Simulation summary

Calculations on LuWB4 (Pbam) with hybrid DFT (HSE06) yield an E_form of -0.63 eV/atom.

Calculations on ScTi(BO3)2 (P21/c) (temperature: 300, grain: 20) with DFT (r2SCAN) (remark: without scattering by spins) yield a max. principal κ_L (300 K, BTE, r2SCAN) of 16.17 W/mK, an isotope-pure κ_ph at T = 300 K, averaged over directions (BTE, r2SCAN) of 15.64 W/mK, a lattice thermal conductivity κ_a at 300 K from r2SCAN BTE calculations of 14.83 W/mK, a b-axis lattice thermal conductivity at 300 K from the Boltzmann transport equation with r2SCAN of 16.03 W/mK and a r2SCAN BTE lattice thermal conductivity along c at 300 K of 14.91 W/mK.

With DFT (r2SCAN), we obtain for the (101) surface of HoScGa (Pnma) a surface energy γ of 1.27 J m⁻².

With r²SCAN+rVV10, we obtain for Al4As2S3 (Pca21) a magnetization M of 0.00 μ_B/atom.